{"formula": "CaAu6Bi2", "sg": "P-3m1", "xc": "GGA-PBEsol", "density [g/cm³]": 14.08, "energy above competing phases [meV/atom]": 117, "states at Fermi level [per eV per atom]": 0.42}